Simulation summary

* NaTl2WF6 (C2/m): r2SCAN+U conduction-band effective mass along the bc-plane normal 0.41 mₑ, conduction-band effective mass along b 0.52 mₑ, electron mass parallel to the c-axis 0.52 mₑ
* B₂O₁₀V₅ (P2₁2₁2): r2SCAN+U electron effective mass along [100] 3.1 mₑ, electron mass parallel to the c-axis 15 mₑ, conduction-band effective mass along b 41 mₑ
* Br₃In (C2/m): r2SCAN+rVV10 me* at 20° from the ab-plane normal 0.42 mₑ, electron effective mass along a direction 20° from [100] 0.49 mₑ, conduction-band effective mass along b 0.53 mₑ
* ZnH₂C₄O₄ (C2/c): r²SCAN conduction-band effective mass along b 2.5 mₑ, electron effective mass along [100] 4.7 mₑ
* FeLu₂MgO₆ (P-1): r2SCAN+U electron effective mass along [100] 1.8 mₑ, electron effective mass at 3° from the c axis 22 mₑ
* BaCrO₈P₂ (C2/m): r2SCAN+U electron effective mass along [100] 0.51 mₑ, conduction-band effective mass along b 4.7 mₑ, electron effective mass perpendicular to the ab plane 44 mₑ
* H₄MgSr (Cmc2₁): r²SCAN electron effective mass along [100] 0.73 mₑ, conduction-band effective mass along b 0.91 mₑ, electron mass parallel to the c-axis 1.4 mₑ
* CrPu(BO3)2 (R-3): r2SCAN+U electron mass m* in the basal (ab) plane 16 mₑ, electron mass parallel to the c-axis 13 mₑ
* Ag₈Se₆Si argyrodite (Pmn2₁): r²SCAN conduction-band effective mass along b 0.11 mₑ, electron mass parallel to the c-axis 0.11 mₑ, electron effective mass along [100] 0.12 mₑ
* BaMnSn2Se4 (Cmcm): r2SCAN+rVV10 electron mass parallel to the c-axis 0.59 mₑ, electron effective mass along [100] 0.72 mₑ, conduction-band effective mass along b 0.81 mₑ
* AsCl₃Sr₂Yb (P4/mmm): r2SCAN+rVV10 electron mass m* in the basal (ab) plane 0.55 mₑ, electron mass parallel to the c-axis 0.30 mₑ
* FeSbO2F2 (C2/c): r2SCAN+U electron effective mass along a direction 10° from [100] 2.8 mₑ, me* at 10° from the ab-plane normal 17 mₑ, conduction-band effective mass along b 33 mₑ
* C₁₂H₁₄N₄O₆ (P-1): r2SCAN+rVV10 electron effective mass at 7° from [110] 2.9 mₑ, electron effective mass at 4° from [1−10] 5.5 mₑ
* BaB2S4 (R-3c): r2SCAN+rVV10 electron mass m* in the basal (ab) plane 3.0 mₑ, electron mass parallel to the c-axis 1.5 mₑ
* Cl₅NaRu (C2/c): r2SCAN+rVV10 electron effective mass at 5° from the normal to the bc plane 26 mₑ, electron effective mass at 5° from the c axis 49 mₑ
* C16H12K2O6 (P21/c): r2SCAN+rVV10 conduction-band effective mass along b 3.5 mₑ, electron mass parallel to the c-axis 5.5 mₑ
* C₂₅H₂₈N₂O₁₂S₂ (P1): r2SCAN+rVV10 electron effective mass along a direction 2° from [100] 6.3 mₑ, effective mass of electrons (3° from the normal to the a–c plane) 50 mₑ
* Cr₂Li₃NpS₆ (C2/m): r²SCAN conduction-band effective mass along b 1.5 mₑ, electron effective mass along a direction 5° from [100] 1.5 mₑ, me* at 5° from the ab-plane normal 6.9 mₑ
* Cl₉NaRb₃V₂ (C2/m): r2SCAN+U+rVV10 electron effective mass at 19° from [101] 5.6 mₑ, conduction-band effective mass along b 45 mₑ
* Ce₂ILaO₄ (P4/mmm): r2SCAN+U electron mass m* in the basal (ab) plane 1.5 mₑ, electron mass parallel to the c-axis 1.3 mₑ
* Ag₅Ba₂LuS₆ (C2/m): r²SCAN conduction-band effective mass along b 0.33 mₑ, electron effective mass at 5° from [10−1] 0.55 mₑ, electron effective mass at 17° from [101] 1.2 mₑ
* P₂S₈SrU (P4₂/mbc): r2SCAN+rVV10 electron mass parallel to the c-axis 12 mₑ
* Al₃Ca₃N₅ (P-1): r²SCAN electron effective mass at 18° from [111] 0.35 mₑ, electron effective mass at 16° from [1−10] 0.38 mₑ, electron effective mass at 5° from [11−1] 0.49 mₑ
* In(SeO3)F (P21/m): r²SCAN conduction-band effective mass along b 0.41 mₑ, electron effective mass at 10° from [10−1] 0.53 mₑ, electron effective mass at 12° from [101] 1.4 mₑ
* Ho₂K₃O₆Sc (C2/m): r²SCAN electron effective mass at 2° from [10−1] 0.80 mₑ, effective electron mass m*e (⊥ to that direction) 0.71 mₑ
* KZn2AsH2 (P21/m): r²SCAN conduction-band effective mass along b 0.19 mₑ, electron effective mass at 4° from [101] 1.1 mₑ, electron effective mass at 4° from [10−1] 21 mₑ
* S₃SnTi (Pnma): r2SCAN+rVV10 conduction-band effective mass along b 0.44 mₑ, electron effective mass along [100] 3.0 mₑ, electron mass parallel to the c-axis 9.0 mₑ
* Br₄FeI₃ (Imm2): r2SCAN+U+rVV10 conduction-band effective mass along b 2.4 mₑ, electron mass parallel to the c-axis 6.3 mₑ, electron effective mass along [100] 20 mₑ
* BeCl₃Rb (Cmc2₁): r2SCAN+rVV10 conduction-band effective mass along b 0.39 mₑ, electron effective mass along [100] 0.47 mₑ, electron mass parallel to the c-axis 0.51 mₑ
* AgLa₂O₆Pt (C2/m): r²SCAN electron effective mass at 8° from the c axis 6.7 mₑ, conduction-band effective mass along b 7.8 mₑ, electron effective mass at 8° from the normal to the bc plane 16 mₑ
* AsF₆NS₂ (C2/m): r2SCAN+rVV10 electron effective mass at 5° from the normal to the bc plane 1.4 mₑ, conduction-band effective mass along b 3.3 mₑ, electron effective mass at 5° from the c axis 30 mₑ
* O₉P₃V (P2₁2₁2₁): r2SCAN+U electron effective mass along [100] 21 mₑ